Compound, Space group, Method, ΔH_f [eV atom⁻¹]
cubic Rh16Zr6Si7, Fm-3m, r2SCAN, -1.01
monoclinic C10H8Br2N2Zn, C2/c, r²SCAN+rVV10, -0.14
orthorhombic Zn6Fe6Sc, Immm, r2SCAN, -0.01
orthorhombic Cm3AsSe2, Immm, r²SCAN+rVV10, -1.87
cubic InAgLaCa, F-43m, r2SCAN, -0.48
Pd7Cu3, C2/m, r2SCAN, -0.07
Ti2PdPtCu2Al2, P-4m2, r2SCAN, -0.67
Pd4Pt, R-3m, r2SCAN, -0.01
trigonal VNbCSe2, P3m1, r²SCAN+rVV10, -0.82
cubic Al4Au4Ca3, I-43m, r2SCAN, -0.69
Co2RuIr2, C2/m, r2SCAN, 0.09
orthorhombic CuYGeSe3, Cmcm, r2SCAN, -0.92